First-principles data

* InGaZnO₄ in the amorphous phase, In atom (bonded to 4 O and 1 H; to 5 O without the defect; 2.00 Å from the defect) at an O vacancy holding one H (charge +1; as H on metal; the missing O was bonded to 2 In and 1 Ga; nearest metals Ga at 1.9 Å, In at 2.1 Å, In at 2.7 Å, In at 3.5 Å and In at 3.6 Å): r²SCAN (remark: not checked against measurements; a learned potential made the glass; without the cell's charged background, about 0.2 eV higher per unit of positive charge; with the core hole its sign may differ) In 1s binding energy shift in the initial-state approximation, relative to the In mean in the pristine film 0.31 eV, In 1s binding energy shift in the initial-state approximation, relative to the same atom without the defect 0.54 eV
* splitting of surface-bound SiH₂Cl₂ into surface-bound SiH₂Cl and one chlorine adatom on the Si termination of C54-TiSi₂(111) precovered with N(CH₃)₂ at an areal density of 3.7 nm⁻², simulation cell of 1.36 nm² in the surface plane: r2SCAN+rVV10//rev-vdW-DF2 (remark: not checked against measurements; an adsorbed state may be short-lived; it may split as it lands; the layer rearranges into a higher form than its reference, and a lower one may exist) energy of reaction with all species adsorbed separately 0.06 eV
* gas-phase dissociation SiEt(NMe2) → Si(NMe2) + C2H5: B2GP-PLYP-D3(BJ)//ωB97X-D3(BJ) (remark: not checked against measurements) BDE(0 K) 2.79 eV
* a-HfO₂ with a surface OH coverage of 6.7 per nm², reaction O-H* + HfCp(NMe2)3 → O-Hf(C5H5)(NMe2)2* + HNMe2 (HfCp(NMe2)3 = (cyclopentadienyl)tris(dimethylamido)hafnium) at a full inhibitor layer of isopropanol (bound by iPrOH + OH* → C3H7O* + H2O; 5.0 per nm²), lateral cell area: 1.19 nm²: optB88-vdW//r2SCAN+rVV10 (remark: not checked against measurements; a surface atom is drawn up, over an unknown barrier; from a constrained structure, not a true saddle; one patch of a glass that a learned potential made) transition-state energy referenced to the reactants at infinite separation 5.44 eV, activation energy from the adsorbed state 6.48 eV, ΔETS, inhibited minus uninhibited surface, each at its best site 7.18 eV
* Mo(110) (clean surface), O atom (in CO; bonded to C, and to 2 Mo of the surface; one of 2 alike) of the adsorbed product of the step Co(C5H5)(CO)* → Co(C5H5)* + CO* (earlier: CoCp(CO)2 dissociates at its bond to CO), surface concentration Γ = 0.89 nm⁻²: RPBE ΔSCF on r2SCAN+rVV10 geometries (remark: not checked against measurements; the product may have lower forms) core-level O 1s binding-energy shift (relative to O bonded to C in gaseous CoCp(CO)2, after adding the adsorbate-free surface's work function) -2.80 eV
* the reaction PH2* → PH* + H* on Si-terminated hexagonal MoSi2(10-11): rev-vdW-DF2 (remark: the saddle is mainly another motion than the bond's breaking) stretched P-H bond length in the TS geometry (bond breaking) 1.53 Å, ν_imag of the transition state (magnitude, slab frozen) 128 cm⁻¹, Bader charge on the adsorbate in the transition state (net) -0.51 e, E_ZPE(TS) − E_ZPE(IS) -0.07 eV
* bare W(110), reaction HfCl4 → HfCl3* + Cl* at a full inhibitor layer of diethyl sulfide (bound by Et2S → C2H5S* + C2H5*; 2.7 per nm²), less one molecule per cell,, 1.48 nm² cell, gas at 10 Pa: transition-state theory on optB88-vdW//r2SCAN+rVV10 (remark: not checked against measurements; with estimated vibrations) Arrhenius activation energy of the surface reaction starting from the adsorbed state at 250 °C 0.39 eV, log10(k/s⁻¹) from the adsorbed state at 250 °C 9.3, log10 of the rate constant of the reverse reaction in s⁻¹ at 250 °C 11.8, log10 of the gross forward rate per site in s⁻¹ at 250 °C, not corrected for the reverse reaction 4.1
* first transition state in the aqueous cleavage of the Si-N bond of Si(OH)-NH at a corner of the cage Si4(NH)6, whose other corners bear H (a cluster model of silicon nitride) by F⁻, 3 further explicit waters, etchant at 1 mol/L, associative path; at this point: Si-F forms: ωB97M-V/SMD//B3LYP-D4 Wiberg bond order (WBO) of the silicon–nitrogen bond to the leaving group 0.65, central Si atomic charge (IAO) 1.75 e, leaving-nitrogen IAO charge -1.17 e, Wiberg bond index of the forming Si–F bond 0.21
* h-boron nitride, vacant boron site next to a hydrogen interstitial, at the measured lattice, charge -1, spin 1/2, about C2v symmetry, nucleus: N with 2 B at 1.39 to 1.41 Å, with the most spin, mean of 2 alike: HSE p-orbital spin population in the atom's PAW sphere 0.314 electrons
* Mo(CO)₅ + Si₂H₆ → Mo(SiH₃)₂(CO)₅ (gas phase, oxidative addition): transition-state theory with Eckart tunneling on ωB97M-V//ωB97X-D3(BJ) (ωB97X-V for some structures) (remark: this method missed its lab check on rates; overstated, as the saddle lies below the reactants; may be far slower at low pressure) log10 of the per-collision reaction probability at 100 °C in the high-pressure limit -2.9, log10 of the per-collision reaction probability at 200 °C in the high-pressure limit -3.3, log10 of the per-collision reaction probability at 300 °C in the high-pressure limit -3.6, log10 of the per-collision reaction probability at 400 °C in the high-pressure limit -3.7
* isolated palladium adatom at an A step on Pd(111): r2SCAN+rVV10 (remark: this method missed its lab check on metal adatoms; the slab's magnetism may be an artefact) adsorption energy at the base of the step, with respect to an isolated atom (negative means binding) -4.112 eV
* the second transition state in the aqueous cleavage of the Si-O bond of SiH(OH)2-OSiH3 (a cluster model of hydrogen silsesquioxane) by HF, 3 further explicit waters, etchant at 1 mol/L, associative path; at this point: H transfer: B3LYP-D4/C-PCM r(Si–O_leaving) 1.845 Å, imag. freq. (abs. value) 430 cm⁻¹
* bilayer PtSe₂ in the antiparallel AbC CbA configuration, biaxially strained by -4%, stacking written from the bottom layer up, anion sites capitalized: r2SCAN+rVV10 (remark: not checked against measurements) total energy minus that of the AbC AcB-stacked structure 79.92 meV per unit cell, van der Waals gap (distance between facing atomic planes) 3.857 Å
* the aqueous cleavage of the Si-F bond of SiH3-F by acid hydrolysis with H3O⁺, 3 further explicit waters, etchant at 1 mol/L, associative path: PBE0-D3(BJ)/SMD//B3LYP-D4 (remark: this method missed its lab check; no saddle was found, so a constrained structure stands in for it; probably too high, as the hydronium must stay beside the bond) ΔG‡(TS1) vs. separated reactants (Si–O formation, 25 °C) 51.1 kJ/mol
* gaseous MnH, name: manganese monohydride: PBE0-D3(BJ)//ωB97X-D3(BJ) (remark: not checked against measurements) vertical detachment energy (VDE) of the anion 0.69 eV
* tetragonal SrTiO3 in I4/mcm, vacancy of Ti, charge -3, spin 1/2, about C1 symmetry, nucleus: Ti with 6 O at 1.85 to 2.07 Å, 3.94 Å from the atom with the most spin: r2SCAN on HSE06 geometries (remark: this charge is never the stable one; some of the distortion may be the host's own; in a test radical the isotropic part was over 25% off the all-electron value) isotropic part of the ⁴⁷Ti hyperfine tensor 1.80 MHz, axial component of the ⁴⁷Ti hyperfine tensor, (A∥ − a_iso)/2 -0.32 MHz
* conversion of adsorbed cyclo[C(CH)CCHCHCH] into adsorbed CHCCHCHCHC on the Si-terminated (011) face of IrSi (axis order b < a < c): r2SCAN+rVV10//rev-vdW-DF2 (remark: the same calculation in rev-vdW-DF2 missed its lab check; a much lower path may exist) Ea from the adsorbed reactant 1.63 eV
* Si₃N₄ (amorphous, with F and NH, rearranged), one impact of a neutral 25 eV Ar atom, incident along the normal, aimed at a point 0.1 Å from the middle of the widest gap between the top atoms, on a line that passes 0.24 Å from H 1.7 Å below the top and 0.37 Å from N 2.5 Å below the top, slab at 0 K: r2SCAN molecular dynamics (remark: the total energy wasn't well conserved; one trajectory, not a mean; a learned potential made the glass) final kinetic energy Ek of the atoms left behind after a 301 fs simulation 4.62 eV, change in potential energy ΔU at the end of the trajectory, t = 301 fs 5.83 eV, final energy loss to the surrounding solid through damping after 301 fs 12.98 eV
* Ge dangling bond back-bonded to three Ge atoms near the GeO₂/Ge(001) interface (model 2), 0.2 Å into the Ge from interface 2, total charge 0, reaction: Ge• + H2 → Ge-H + H: LC-ωPBE + transition-state theory with a kT/h prefactor (remark: one path at one site in one model; the released atom ends up bonded, not free; not checked against measurements) log10(kf/s⁻¹) with zero-point energy correction at 125 °C -0.8, log10(kf/s⁻¹) with zero-point energy correction at 400 °C 5.1, log10(k_reverse [s⁻¹]) at 125 °C, incl. ZPE -4.0, log10(k_reverse [s⁻¹]) at 400 °C, incl. ZPE 3.1
* clean TiN(100) surface, surface Ti atom (bonded to 5 N, and to F of the adsorbate; level with the adsorbate-free surface's top heavy atom; one of 4 alike) beside intact adsorbed MoF6, surface concentration Γ = 0.86 nm⁻²: r2SCAN+rVV10 shortest Ti-N bond distance 2.09 Å, longest Ti–N bond length 2.16 Å, Ti–F(ads) bond length 2.01 Å
* amorphous SiO₂ surface at a coverage of 4.1 OH per nm², C atom (in a molecule with no bond to the surface; bonded to H, 2 C and Ru; one of 5 alike) of intact adsorbed (2,4-dimethylpentadienyl)(ethylcyclopentadienyl)ruthenium, surface concentration Γ = 0.69 nm⁻²: HSE06 ΔSCF on r2SCAN+rVV10 geometries (remark: its lab check passed, but had no case like this; one small patch, and a learned potential made the glass; the surface is metastable, as it has a lower form) BE(C 1s) relative to E_vac of the surface prior to adsorption (single-line experimental calibration) 289.97 eV
* (Gd, Ta) co-doped monoclinic Hf₀.₅Zr₀.₅O₂ (P21/c) with 12.5% Gd and 12.5% Ta on the cation sites, relaxed lattice parameters and positions (zero stress), one Hf₁₂Zr₁₂Gd₄Ta₄O₆₄ SQS, no configurational averaging: GGA-PBEsol (remark: not checked against measurements) ε∞ (mean) 5.19
* Pca2₁ ZrO₂ with 12.5% Ti on the cation sites, zero stress, single Zr₂₈Ti₄O₆₄ SQS, single domain, axis 1 ∥ long axis, axis 3 ∥ P (fluorite reference): r²SCAN (remark: not checked against measurements; uncertain, as one strain is very soft) piezo coefficient d33 -4.1 pm/V, piezo coefficient d31 -22.1 pm/V, piezo coefficient d32 -4.2 pm/V, piezo coefficient d15 -11.4 pm/V, piezo coefficient d24 9.9 pm/V
* (0001) surface of ruthenium with one adatom, reaction RuCl2* + CO(g) → RuCl2(CO)* at the added Ru atom (originally bonded to 3 Ru), lateral cell area of 1.57 nm²: RPBE//r2SCAN+rVV10 (remark: not checked against measurements; a state may be metastable; its electronic state is in doubt) reaction energy for uptake of the ligand -1.05 eV
* Ge(001)-(2×1):H surface, apart from the reacting sites, reaction SiH4(g) → SiH3* + H* (dissociative adsorption; SiH3 goes to the Ge atom and H to the Sn atom) at the two atoms of one dimer (bare Ge and bare Sn), 2.56 nm² slab cell: transition-state theory on rev-vdW-DF2//r2SCAN+rVV10 (remark: r2SCAN+rVV10 missed its lab check on barriers) log10 of the reaction rate per free site in s⁻¹ from the gas at 1 Torr and 300 °C -8.2, log10 of the reaction rate per free site in s⁻¹ from the gas at 1 Torr and 400 °C -6.5, log10 of the reaction rate per free site in s⁻¹ from the gas at 1 Torr and 500 °C -5.3, common logarithm of the rate constant in s⁻¹ for the adsorbed reactant to cross the barrier at 300 °C -1.0, common logarithm of the rate constant in s⁻¹ for the adsorbed reactant to cross the barrier at 400 °C 0.9, common logarithm of the rate constant in s⁻¹ for the adsorbed reactant to cross the barrier at 500 °C 2.3
* zirconium nitride in Fm-3m, bound C–vacancy pair, with the vacancy on the Zr site,, C next to 1 N, host N displaced off the lattice sites, including the vacancy's formation, C taken from CH4 with release of H2, removed Zr referred to the pure element: r2SCAN+rVV10 on rescaled r2SCAN geometries (remark: not checked against measurements) solution energy E_sol excluding zero-point energy 7.04 eV, ΔE_sol (with r2SCAN ZPE correction) 6.52 eV
* N on O's site in amorphous In-Ga-Zn oxide (In:Ga:Zn = 5:1:3), at an O site originally bonded to Zn at 1.91 Å, Zn at 1.98 Å, In at 2.16 Å, In at 2.23 Å: HISS (remark: a learned potential made the glass; not checked against measurements, and a related check on crystals missed; one site in one model) O-vacancy filling reaction energy vs. ½N₂ (q_empty = 0, q_filled = -1, EF at CBM, favorable below zero) -0.69 eV, O-vacancy filling reaction energy vs. ½N₂ (q_empty = +2, q_filled = -1, EF at CBM, favorable below zero) -0.73 eV
* HfO₂ (polar orthorhombic, No. 29) doped with Y and Ta on 12.5% and 12.5% of the cation sites respectively, zero external stress, single Hf₂₄Y₄Ta₄O₆₄ SQS cell, concerted ferroelectric switching by O migration across the cation layers via Pbcm: HSE06 on r2SCAN+rVV10 geometries (remark: not checked against measurements) energy barrier for polarization reversal 177.8 meV per formula unit
* Si₃N₄ on the polar planes of Al₀.₂₅Ga₀.₇₅N, N atom (bonded to 3 Si at 1.71 to 1.84 Å; 5.7 Å into the amorphous Si3N4 from the interface at the metal face (0001) of Al0.25Ga0.75N) in a stack: PBEsol ΔSCF on HSE06 geometries (remark: atoms' shifts narrowly missed their lab check; one small model of the interface; includes this model's interface dipole) N 1s core-electron binding energy shift (ΔCEBE), with the Al₀.₂₅Ga₀.₇₅N interior average set to zero 0.19 eV, N 1s BE shift due to initial-state effects, relative to the average BE inside the Al₀.₂₅Ga₀.₇₅N -0.35 eV, N 1s binding-energy shift due to final-state effects (reference: average line inside the Al₀.₂₅Ga₀.₇₅N) 0.54 eV
* dipolar dissociation (DD) channel e⁻ + BBr₂I → Br⁻ + [BBrI]⁺ + e⁻ (gas phase): CCSD(T)//ωB97X-D3(BJ) (remark: not checked against measurements) thermochemical threshold at 0 K 7.82 eV
* Al₂O₃ (amorphous, 7.2 surface F per nm²), C atom (bonded to H and 2 C; one of 3 alike) of intact adsorbed pyridine, surface concentration Γ = 0.90 nm⁻²: r2SCAN ΔSCF on r2SCAN+rVV10 geometries (remark: its lab check passed, but had no case like this; one small patch, and a learned potential made the glass; the surface is metastable, as it has a lower form) BE(C 1s) relative to E_vac of the surface prior to adsorption (single-line experimental calibration) 292.05 eV
* the reaction CH3OH* → CH3* + OH* on Rh(211): harmonic transition-state theory on r2SCAN+rVV10//rev-vdW-DF2 (remark: the same calculation in rev-vdW-DF2 missed its lab check on barriers; a lower path, on which other bonds change too, may exist; the slab's lower magnetic state isn't used) log10 of the rate constant of the forward reaction in s⁻¹ at 200 °C -1.6, log10 of the rate constant of the forward reaction in s⁻¹ at 300 °C 0.9, log10 of the rate constant of the forward reaction in s⁻¹ at 400 °C 2.7, log10 of the backward rate constant in site⁻¹ s⁻¹ at 300 °C and unit coverages -8.8, log10 of the reactive sticking coefficient at 300 °C -6.8